DFT results

| Crystal | Symmetry | Case | Method | Remark | Result |
|---|---|---|---|---|---|
| gaseous WFCl3 | - | name: trichlorofluorotungsten | ωB97M-V//ωB97X-D3(BJ) | - | W-centred 5d character of the orbital holding the additional electron in the structurally relaxed anion 75 %; Cl-centred 3p character of the orbital holding the additional electron in the structurally relaxed anion 13 %; F-centred 2p character of the orbital holding the additional electron in the structurally relaxed anion 9 %; r<sub>rms</sub> of the extra electron's orbital in the relaxed anion 1.5 Å |
| (210) twin boundary in monoclinic ZrO<sub>2</sub> | - | - | r2SCAN | - | smallest O-O interatomic spacing 2.44 Å; smallest O-Zr interatomic separation 1.95 Å; smallest Zr-Zr interatomic spacing 2.94 Å |
| oxidative addition reaction RhCl(CO) + SiH<sub>2</sub>Cl<sub>2</sub> → Rh(SiH<sub>2</sub>Cl)Cl<sub>2</sub>(CO) in the gas phase | - | - | ωB97M-V//ωB97X-D3(BJ) | this method missed its lab check on transition metals' reaction enthalpies | Δ<sub>r</sub>H(298 K) -64.4 kJ mol⁻¹; free enthalpy of reaction Δ<sub>r</sub>G at 100 °C and 1 bar -3.6 kJ mol⁻¹; free enthalpy of reaction Δ<sub>r</sub>G at 200 °C and 1 bar 13.4 kJ mol⁻¹; free enthalpy of reaction Δ<sub>r</sub>G at 300 °C and 1 bar 30.4 kJ mol⁻¹; free enthalpy of reaction Δ<sub>r</sub>G at 400 °C and 1 bar 47.3 kJ mol⁻¹ |
| gaseous SiCl3(NHMe) | - | name: trichloro(methylamino)silane | ωB97M-V//ωB97X-D3(BJ) | - | Cl-centred 3p character of the orbital holding the additional electron in the structurally relaxed anion 36 %; Si-centred 3s character of the orbital holding the additional electron in the structurally relaxed anion 27 %; Si-centred 3p character of the orbital holding the additional electron in the structurally relaxed anion 27 %; share of the attached electron's orbital in the relaxed anion not accounted for by the isolated atoms' occupied shells 4 %; r<sub>rms</sub> of the extra electron's orbital in the relaxed anion 2.1 Å |
| SnCo<sub>4</sub>Sb<sub>12</sub> | Im-3, no. 204 | r2SCAN-relaxed structure | LAK + Boltzmann transport with a constant mean free path | not checked against measurements | orbital contribution to the transverse MR ratio (3-axis avg., B·λ = 100 T·nm) 3.8 %; orbital contribution to the transverse MR ratio (3-axis avg., B·λ = 1000 T·nm) 70 %; three-axis-averaged longitudinal orbital magnetoresistance at Bλ = 100 T·nm 2.0 %; three-axis-averaged longitudinal orbital magnetoresistance at Bλ = 1000 T·nm 22 % |
| a-InZnO (In:Zn = 1:3) | - | Zn atom (bonded to 4 O; 3.86 Å from the defect) at an O vacancy (charge 0; the missing O was bonded to 2 In and 1 Zn; nearest metals Zn at 1.6 Å, In at 1.9 Å, In at 2.3 Å, Zn at 2.7 Å and Zn at 3.1 Å) | LAK on r2SCAN geometries | such values missed their lab check; a learned potential made the glass; it may ionize in a larger cell | C_Q (e²qQ/h) of ⁶⁷Zn -20.9 MHz |
| formation of cyclo[CH<sub>2</sub>CH<sub>2</sub>CH<sub>2</sub>CHCH]* and H* from cyclo[CH<sub>2</sub>CH<sub>2</sub>CH<sub>2</sub>CH<sub>2</sub>CH]* on the Si termination of MnP-type RhSi(011) (lattice constants b < a < c) | - | - | rev-vdW-DF2 | not checked against measurements | reaction energy E<sub>rxn</sub>, non-interacting separate adsorbates 0.53 eV |
| wurtzite aluminium nitride | P6<sub>3</sub>mc, no. 186 | W<sub>i</sub> | r2SCAN with HSE06 band edges | a lower state may be missing; spin-orbit coupling matters here, and is left out; less sure for a partly filled d or f shell; the host's gap may be too narrow | charge-state transition level (0/+) referenced to the VBM 3.91 eV; charge-state transition level (0/+) under the CBM 1.69 eV |
| non-crystalline Ta<sub>2</sub>O<sub>5</sub> with 4.7 surface OH groups per square nanometer | - | reaction O-H* + hexyne → O-(hexyne·H)* (hexyne = 3-hexyne), 1.27 nm² surface unit cell | ωB97M-V//r2SCAN+rVV10 | not checked against measurements; one patch of a glass that a learned potential made; the slab has a lower form | ΔE<sub>rxn</sub> (separated reactants → adsorbed products, surface annealed) -1.68 eV |
| gallium(III) arsenide | F-43m, no. 216 | O on As's site at the Ga core of the 30° Shockley partial, Burgers vector 1/6⟨112⟩, line along ⟨110⟩, glide plane (111), core structure: glide set, with its core atoms paired along the line, one defect per 16.0 Å of line | HSE06 on r2SCAN geometries | the same calculation in r2SCAN missed its lab check in Si; includes the potential of a charged line, which depends on the cell | defect–dislocation binding energy for q = +1, positive for attraction 0.98 eV; defect–dislocation binding energy for q = -1, positive for attraction 0.80 eV |
| gas-phase reaction SiF3N(CH3)2 → SiF3NCH3 + CH3 | - | - | PBE0-D3(BJ) | - | Δ<sub>r</sub>H(298 K) 362.8 kJ mol⁻¹; ΔS<sub>reaction</sub> (T = 298 K, P = 1 bar) 182 J/(mol K) |
| wurtzite-type AlN with lutetium substituted on 25% of the cation sites | - | σ = 0, Al<sub>36</sub>Lu<sub>12</sub>N<sub>48</sub> SQS (one configuration), homogeneous P reversal, wurtzite → h-BN-like → inverted wurtzite | LDA | not checked against measurements | ferroelectric switching barrier 149.2 meV per formula unit; energy of the polarization-reversed state with respect to the starting state, for a fixed dopant arrangement 7.0 meV per formula unit; ½ΔP on switching, c-axis component 115.7 μC cm⁻² |
| Ga-substitutional Sb in freestanding ML GaTe | - | - | rev-vdW-DF2 | such values missed their lab check | charge-state transition level (+/2+) referenced to the VBM -0.36 eV; charge-state transition level (+/2+) under the CBM 1.81 eV; defect level ε(+2/+1) with respect to the vacuum level -5.86 eV; charge-state transition level (0/+) referenced to the VBM 0.24 eV; charge-state transition level (0/+) under the CBM 1.21 eV; defect level ε(+1/0) with respect to the vacuum level -5.26 eV |
| initially bare TiN(100), after adsorbing 8.4 F per nm² | - | 0.71 nm² cell | RPBE//r2SCAN+rVV10 | - | work function 6.32 eV; change in surface work function compared with the surface before modification 3.69 eV |
| amorphous form of Ga<sub>2</sub>O<sub>3</sub> | - | O atom (bonded to 3 Ga; 3.47 Å from the defect) at interstitial H (charge +1; as a hydroxyl; nearest metals Ga at 2.4 Å, Ga at 2.5 Å, Ga at 2.7 Å, Ga at 3.1 Å and Ga at 3.3 Å) | r2SCAN | not checked against measurements; a learned potential made the glass; includes a lasting rearrangement of the glass; without the cell's charged background, about 0.2 eV higher per unit of positive charge; with the core hole its sign may differ | O 1s BE shift (initial state only) vs. mean O BE of the defect-free film 0.31 eV; change in the atom's initial-state O 1s binding energy on introducing the defect -0.01 eV |
| hydroxylated monoclinic HfO2(-111), with 2.3 terminal OH, 2.3 bridging OH and 2.3 H2O per nm² | - | band of the wag of OH2 bonded to Hf (mixed with the rock of OH2 bonded to Hf; the higher in wavenumber of 2 such; 3 modes per cell), 1.3 nm² cell | rev-vdW-DF2 | such values missed their lab check in r2SCAN+rVV10 | mean harmonic wavenumber weighted by IR intensity 1054 cm-1 |
| bare Ru(0001) | - | reaction Ti(NMe2)4 → Ti(NMe2)3* + NMe2* (Ti(NMe2)4 = tetrakis(dimethylamido)titanium), 1.01 nm² cell, gas at 10 Pa | transition-state theory on rev-vdW-DF2//r2SCAN+rVV10 | this method missed its lab check on sticking probabilities; crowded by its periodic images; with estimated vibrations | log10(k/s⁻¹) from the adsorbed state at 250 °C 6.7 |
| a-Si<sub>3</sub>N<sub>4</sub> with an areal density of 4.3 per nm² for NH<sub>2</sub> and 4.3 per nm² for NH | - | reaction RuO4 → RuO4* (in which the surface's Si-N bond parts), 1.16 nm² supercell, gas pressure 10 Pa | transition-state theory on rev-vdW-DF2//r2SCAN+rVV10 | this method missed its lab check on sticking probabilities; an unconfirmed saddle; its edge-sharing tetrahedra may be unusually reactive; one patch of a glass that a learned potential made; the slab has a lower form; with estimated vibrations | log10 of the reactive uptake coefficient at 250 °C -9.0 |
| amorphous indium gallium zinc oxide with an atomic ratio of In:Ga:Zn = 10:1:1 | - | In atom (neighbours O at 2.06, 2.06, 2.06, 2.10 and 2.40 Å; nearest metal In at 3.17 Å; 2.39 Å from the defect) at an O vacancy (charge +2; the missing O was bonded to 3 In; nearest metals In at 1.7 Å, In at 2.3 Å, In at 2.4 Å, In at 3.1 Å and In at 3.3 Å) | HSE06 on r2SCAN geometries | such values missed their lab check, which had only other elements; a learned potential made the glass; includes a lasting rearrangement of the glass | ¹¹⁵In quadrupole coupling C_Q (eQV_zz/h) -140 MHz; quadrupolar asymmetry parameter η<sub>Q</sub> 0.62 |
| the reaction CH3CH2OH(g) → 1/2 CO2(g) + 3/2 CH4(g) | - | - | rev-vdW-DF2 | not checked against measurements | electronic energy of reaction -0.68 eV; reaction Gibbs energy at 200 °C with all gaseous species at partial pressures of 1 bar -1.36 eV; reaction Gibbs energy at 300 °C with all gaseous species at partial pressures of 1 bar -1.48 eV; reaction Gibbs energy at 400 °C with all gaseous species at partial pressures of 1 bar -1.60 eV |
| cubic boron monophosphide | - | Zr<sub>B</sub> | HSE06 | unreliable, as a larger cell changes the relaxation energy greatly; this method missed its lab check on levels | average phonon energy for hole capture in charge state 0 23 meV |
| indium gallium zinc oxide | P2/m, no. 10 | W<sub>In</sub>–V<sub>Ga</sub> pair, Ga and Zn ordered in rows, charge +2, spin 1, on the In site with 6 O at a mean 2.19 Å, about C1 symmetry, nucleus: Ga with 5 O at 1.82 to 2.16 Å, 2.16 Å from the atom with the most spin | DD-PBE0 on HSE06 geometries | the isotropic part lacks core polarization | isotropic hf interaction constant a of ⁶⁹Ga -25.6 MHz; ⁶⁹Ga anisotropic hyperfine parameter b (A∥ = a + 2b) -0.33 MHz |
| Co/Si-terminated (110) face of CoSi<sub>2</sub> with one nickel atom substituted at a top-layer cobalt site | - | - | r2SCAN+rVV10 on rescaled rev-vdW-DF2 geometries | the same calculation in rev-vdW-DF2 missed its lab check on pure metals | substitution energy (Ni taken from ferromagnetic solid Ni, Co returned to ferromagnetic solid Co) -0.37 eV; segregation energy relative to the equivalent site 3.8 Å below the surface (negative if this site is favored) -0.20 eV |
| CH<sub>3</sub>C(C)NC adsorbed on the Al/Co-terminated CoAl(110) surface | - | - | optB88-vdW//rev-vdW-DF2 | the same calculation in rev-vdW-DF2 missed its lab check; the program warned about an electronic state | formation energy relative to CH<sub>4</sub>(g), NH<sub>3</sub>(g) and H<sub>2</sub>(g) 4.60 eV |